Calculated properties

compound; space group; theory; result
hexagonal thallium lutetium fluoride TlLuF6; P-6, No. 174; r2SCAN+rVV10; formation energy -3.24 eV/atom
tetragonal Ba2InO3F; P4/nmm, No. 129; r2SCAN+rVV10; volume 17.1 Å³/atom
triclinic rubidium strontium sulfide Rb34Sr7S24; P1, No. 1; DFT-r2SCAN; volume 37.2 Å³/atom
Ca3AlSb3; C2/m; a learned potential, on a structure that the potential relaxed and DFT didn't; "volume by a learned potential, on a structure that it relaxed and DFT didn't 29.84 Å³ per atom; formation energy by a learned potential, on a structure that it relaxed and DFT didn't -0.911 eV per atom; energy above rivals by a learned potential, on a structure that it relaxed and DFT didn't 57 meV per atom"
tetragonal thallium(I) pertechnetate (TlTcO4); I41/amd, No. 141; DD-r2SCANH with spin-orbit coupling; excess of the least direct gap over the band gap by DD-r2SCANH 0.00 eV
tetragonal potassium uranium oxide K3U4O12; P4mm, No. 99; DFT-r2SCAN; "density 6.73 g/cm³; energy above competing phases 19 meV/atom; cohesive energy 6.28 eV/atom"
double perovskite LiSr2OsO6; -; DFT-r2SCAN; volume 12.1 Å³/atom
orthorhombic titanium iron beryllium germanide Ti3Fe2BeGe3; Pmmn, No. 59; r2SCAN+rVV10; net magnetic moment 0.52 μB/atom